Q: What does r²SCAN give for Ag4PdCu3 [C2/m, No. 12]?
A: The enthalpy of formation is 0.06 eV atom⁻¹.

Q: What does SCAN give for TaAg [Pm-3m] (on the lattice of TaRu)?
A: The reflectivity at 589 nm is 57.79 %, the refractive index at a wavelength of 589 nm is 2.505, the extinction coefficient at 589 nm is 3.384, the refractive index at a wavelength of 193 nm is 2.636 and the extinction coefficient at 193 nm is 2.084.